Calculated properties

[r2SCAN meta-GGA] (001) IrCo2 surface (C2/m), film 11.6 angstroms in thickness: work function = 5.08 eV
[BLYP] (001) HfZrBi surface (Pnma), film 14.2 angstroms in thickness: work function = 2.81 eV
[HSE06 hybrid DFT] (0001) Ca2Pd6Si surface (R-3m), film 20.2 angstroms in thickness: work function = 4.38 eV
[r²SCAN+SOC] (110) Y4ZnAl3 surface (P4/mmm), film 7.5 angstroms in thickness: work function = 3.67 eV
[HSE12s] (100) SrCu2As2 surface (P4/nmm), film 8.5 angstroms in thickness: work function = 4.24 eV
[DFT-LDA] (100) V4Ru4Ni5 surface (I4/m), film 13.8 angstroms in thickness: work function = 4.06 eV
[r2SCAN meta-GGA] (10-10) La3BiSe2 surface (P-3m1), film 3.8 angstroms in thickness: work function = 3.91 eV
[DFT-LDA] (100) MgSnP surface (P4/nmm), film 13.1 angstroms in thickness: work function = 4.30 eV
[MGGAC] (110) AuAgSb surface (F-43m), film 9.1 angstroms in thickness (remark: doubtful): work function = 4.96 eV
[optB88-vdW] (110) Zr4Ru surface (I4/m), film 11.0 angstroms in thickness: work function = 3.85 eV
[DFT-LDA] (110) NbRhAl2 surface (P4/mmm), film 10.4 angstroms in thickness: work function = 4.65 eV
[DFT (PBEsol)] (100) MoCoNi2Si5 surface (Imm2), film 3.8 angstroms in thickness: work function = 4.76 eV
[HSE06 hybrid DFT] La2IrPd (P4/mmm), (110) surface, 7.6 Å film: work function = 2.97 eV
[r²SCAN+SOC] HfTaTi2Se8 (Cm), two-dimensional crystal, layer number N = 1: work function = 5.18 eV
[HSE06 hybrid DFT] Au (Im-3m), (311) surface, 12.2 Å film: work function = 5.20 eV [experiment: Au (Fm-3m): work function 5.32 eV]
[r2SCAN meta-GGA] (110) MgRuCoGe surface (F-43m), film 18.8 angstroms in thickness: work function = 4.25 eV